Task: estimate the GGA-PBEsol result for substitutional Ta on Si sites at the (113) twin boundary of C54-TiSi₂ (areal solute density 1/0.72 nm⁻², indices referred to a cell with a < b < c) (remark: not checked against measurements).
Answer: segregation energy from a substitutional site in bulk TiSi2 (negative if bound) (most stable site) -1.97 eV

Task: estimate the HSE06-D3(BJ)//r2SCAN+rVV10 with a ωB97M-V cluster correction result for the etch step (*O)SiF3 + HF(g) + NH3(g) → *OH + NH3(g) + SiF4(g) (HF breaking the last Si-O back bond, with NH3 as the proton's relay; once the site has reacted with 2 HF) on α-quartz SiO2(10-10) with 7.6 vicinal silanols per nm² (1.31 nm² cell) (remark: not checked against measurements; a better way to the gas may need less).
Answer: desorption energy of both gaseous products 1.01 eV

Q: What does ωB97M(2) with measured sublimation enthalpies and rev-vdW-DF2's formation energy of the solid give for the reaction Cu(P(CH3)3)(acac)(g) + 2.806 Al(CH3)3(g) → CuAl2(s) + 0.8056 Al(acac)(CH3)2(g) + P(CH3)3(g) + 0.4861 CH2CCHCCH(g) + 7/18 CO(g) + 119/24 CH4(g) (acac: acetylacetonate) (remark: the same calculation in ωB97M-V missed its lab check)?
A: The reaction enthalpy at 298 K is -1.91 eV.

Q: What does r2SCAN+rVV10//rev-vdW-DF2 give for the surface reaction AlH(CH₃)₂(ads) → Al(CH₃)₂(ads) + H(ads) on Al/Ir-terminated IrAl(110) initially covered with 9.8 F adatoms per nm² (lateral cell area: 1.02 nm²) (remark: the same calculation in rev-vdW-DF2 missed its lab check on clean surfaces' barriers; the surface itself rearranges; an adsorbed state may be short-lived; the layer has a lower arrangement that the search missed; the saddle has no imaginary mode on a rigid slab; the layer rearranges into a higher form than its reference, and a lower one may exist; the search may have missed a lower arrangement of the layer; may include a further rebuilding of the surface)?
A: The reverse activation barrier from the separately adsorbed products is 0.23 eV.

Q: What does r2SCAN on HSE06 geometries give for a cobalt interstitial (Coᵢ) in α-aluminum(III) oxide (charge +1, spin 1, about S6 symmetry, nucleus: Co with 6 O at 2.05 Å and 2 Al at 2.18 Å, part of the defect and with the most spin)?
A: The net spin on the atom (in its Voronoi cell) is 1.806 electrons.

Task: estimate the HSE result for hafnium substituting for magnesium (Hf_Mg) in periclase (magnesium monoxide) (charge 0, spin 1, about C2h symmetry, nucleus: Mg with 6 O at 2.07 to 2.11 Å, 3.05 Å from the atom with the most spin, mean of 2 alike) (remark: the isotropic part lacks core polarization).
Answer: isotropic ²⁵Mg hyperfine coupling a -2.52 MHz and axial ²⁵Mg hyperfine coupling b (A∥ = a + 2b) -0.10 MHz

Task: estimate the r2SCAN+rVV10 result for H₂/Si(111):CH₃, with each top-layer Si bonded to a single CH₃ (undissociated, 0.87 molecules/nm²).
Answer: shortest nonbonded distance from adsorbate H to surface H 2.73 Å and largest change in H-H bond length on adsorption 0.001 Å

Q: What does PBEsol on r2SCAN geometries give for vacancy-assisted hafnium migration in zirconium disilicide (space group Cmcm, orthorhombic) (substitutional on the Zr site, bound to V_Zr, lattice parameters c < a < b, chemical-potential bounds set by elemental phases or spontaneous vacancies, no competing compounds) (remark: the same calculation in r2SCAN missed its lab check; diffusion in real samples may be far faster)?
A: The activation energy of diffusion with equilibrium vacancies (Zr-rich) is 9.07 eV and the activation energy of diffusion with equilibrium vacancies (Si-rich) is 6.79 eV.

Task: estimate the transition-state theory on r2SCAN+rVV10 result for the reaction Si-O + H2S → Si-SH + H-O of one molecule with one Si-O bond in porous methylated silica glass (SiCOH) containing two CH3 groups per three Si (modeled by Si₂₇C₁₈O₄₅H₅₄) (attack at the Si of one SiO3C1 unit, 1.63 Å bond taken as typical, leaving O shared by 2 Si with a bridging angle of 143°) (remark: not checked against measurements; the glass is a bond-switching model; may be several orders of magnitude too high; rough, as the saddle's unstable mode wasn't resolved; no tunnelling or back reaction).
Answer: log10 of the rate constant in s⁻¹ (once the molecule is beside the bond, 25 °C) -29.4 and log10 of the rate per bond in s⁻¹ (in equilibrium with the gas at 1 bar, 25 °C) -30.8

Q: What does r2SCAN+rVV10//rev-vdW-DF2 give for the reaction Mo((CH3)3CN)2Cl2* → Mo(CH3C(CH2)(CH3)N)((CH3)3CN)Cl2* + H* on Mo(110) precovered with 9.1 CO per nm² (lateral cell area: 1.75 nm²) (remark: the same calculation in rev-vdW-DF2 missed its lab check on clean surfaces' barriers; the surface itself rearranges; the layer rearranges into a higher form than its reference, and a lower one may exist; it may split as it lands; a ligand has nearly left the adsorbed molecule)?
A: The activation barrier from the adsorbed reactant is 0.93 eV.

Task: estimate the DD-r2SCAN + one-dimensional multiphonon theory with HSE06 coupling result for sulfur substituting for nitrogen adjacent to lithium substituting for gallium (S_N–Li_Ga) in wurtzite gallium mononitride (μ_tot(q = 0) = 1 μB, μ_tot(q = -1) = 0 μB) (remark: the carrier changes its orbital on the way; from an extrapolated curve; near or past the s-wave limit, so it only shows fast capture; such values missed their lab check badly, and real capture can be far faster).
Answer: direct multiphonon capture cross-section at 300 K (hole capture at charge -1) 1.3e-13 cm²

Q: What does r²SCAN give for an O atom (bonded to 3 In and 1 Zn at 2.00 to 2.28 Å) in amorphous In-Ga-Zn-O (In:Ga:Zn = 2:1:1) (non-defective cell, melt-quench realization 8) (remark: such values missed their lab check; a learned potential made the glass)?
A: The quadrupole coupling C_Q of ¹⁷O is 2.73 MHz and the field-gradient asymmetry η is 0.73.